DFT results

When a film with its surfaces parallel to the (010) planes of CoFeSi (approximately 7 Å thick, with Zr on the outermost Co sites) is calculated with PBEsol+DMFT, the calculated band gap E_g is 0.00 eV.
When orthorhombic BaSO4 (barium sulfate) [Pnma, #62] is calculated with r2SCAN+D3(BJ)-ATM, the calculated band gap E_g is 7.09 eV.
We ran hybrid DFT (HSE06) on monoclinic AgCr2S4 [C2/m, #12] and found that its calculated band gap E_g is 0.00 eV.
We ran hybrid DFT (HSE06) on orthorhombic CuO2Sr [Cmmm, #65] and found that its calculated band gap E_g is 0.00 eV. As measured, CuO2Sr (phase not stated) has an optical gap of 1.8 eV (charge-transfer gap).
When a film with its surfaces parallel to the (010) planes of BiMg5Rh6 (~13 Å thick ({110} of the parent cubic lattice), outermost Mg replaced by Li) is calculated with DFT (PBEsol), the calculated band gap E_g is 0.00 eV.
We ran hybrid DFT (HSE06) on a film with its surfaces parallel to the (100) planes of BaBiIn3 (thickness t ≈ 7 Å) and found that its calculated band gap E_g is 0.00 eV.
We ran MS2 on rhombohedral H12PbSnSr2 [R-3, #148] and found that its calculated band gap E_g is 0.72 eV.
We ran DFT (PBEsol) on tetragonal Co2NiW [I4/mmm, #139] and found that its calculated band gap E_g is 0.00 eV.
When tetragonal Au2GdSi2 [I4/mmm, #139] is calculated with DFT (r2SCAN), the calculated band gap E_g is 0.00 eV.
When the (110) surface of Zr2NbIn [P4/mmm] (7.5 Å film) is calculated with HSE12s+SOC, the calculated band gap E_g is 0.00 eV.
We ran HSE06+D3(BJ) on a sheet of Zr3Ti2S10 [C2/m] (1 layer) and found that its calculated band gap E_g is 1.45 eV.
When tetragonal B2IrLaRu (100) [I-4m2, #119] (film thickness 5.9 Å) is calculated with SG4, the calculated band gap E_g is 0.00 eV.
When monoclinic AgAu5Mn2Pd3 [Cm, #8] is calculated with hybrid DFT (HSE06), the calculated band gap E_g is 0.00 eV.
We ran hybrid DFT (HSE06) on a (110) film of Ti3RhPt2 (about 8 Å thick ({110} on the underlying tetragonal axes), with Ni for the outermost Pt) and found that its calculated band gap E_g is 0.00 eV.
When monoclinic Mo3S2Se4 [Cm, #8] is calculated with HSE06+D3(BJ), the calculated band gap E_g is 1.36 eV.
When rhombohedral AuNi2Sn4 (11-20) [R-3m, #166] (film thickness 8.4 Å) is calculated with DFT (r2SCAN), the calculated band gap E_g is 0.00 eV.
When tetragonal CdHg4Se5 [I-4, #82] is calculated with DFT (PBEsol), the calculated band gap E_g is 0.00 eV.
We ran HSEsol on hexagonal SnTi3 (10-10) (film thickness 5.1 Å) and found that its calculated band gap E_g is 0.00 eV.
We ran HISS+SOC on tetragonal AgZnZr4 (110) [P4/mmm, #123] (film thickness 4.6 Å) and found that its calculated band gap E_g is 0.00 eV.
When monoclinic Au5Hf (100) [C2/m, #12] (film thickness 4.4 Å) is calculated with HSE12s, the calculated band gap E_g is 0.00 eV.
We ran PBEsol+D3(BJ) on trigonal In5SbTe9 [P31m, #157] and found that its calculated band gap E_g is 0.00 eV.
We ran hybrid DFT (HSE06) on a film with its surfaces parallel to the (101) planes of GeSiTa4 (approximately 8 Å thick, with Pb on the outermost Ge sites) and found that its calculated band gap E_g is 0.00 eV.
We ran HSE12s on monoclinic Si4Ta3Zr2 [P21/c, #14] and found that its calculated band gap E_g is 0.00 eV.
We ran DD-PBE0 on trigonal Cl3Fr2K [P-3m1, #164] and found that its calculated band gap E_g is 7.49 eV.
When tetragonal Cr8Rh (101) [I4/mmm, #139] (film thickness 8.1 Å) is calculated with HISS, the calculated band gap E_g is 0.00 eV.
We ran DFT (PBEsol) on tetragonal FGaMoO4 (100) [P4/nmm, #129] (film thickness 6.8 Å) and found that its calculated band gap E_g is 3.43 eV.
We ran mBEEF on tetragonal NiPdSn4 [P4/mmm, #123] and found that its calculated band gap E_g is 0.00 eV.
We ran SOGGA on orthorhombic Bi2O2S (bismuth oxysulfide) [Pnnm, #58] and found that its calculated band gap E_g is 0.80 eV.
We ran HISS on the (100) face of tetragonal EuHBr (europium hydride bromide) [P4/nmm, #129] (film thickness 8.1 Å) and found that its calculated band gap E_g is 3.19 eV.
We ran DFT (r2SCAN) on PbO [P4/nmm] and found that its calculated band gap E_g is 1.71 eV. Experimentally, it has a band gap of 1.92 eV (α-PbO litharge, tetragonal).
We ran OFR2 on tetragonal CoGe4Ir [P4/mmm, #123] and found that its calculated band gap E_g is 0.00 eV.
When monoclinic Li12NiPt [P2/m, #10] is calculated with DFT (PBEsol), the calculated band gap E_g is 0.00 eV.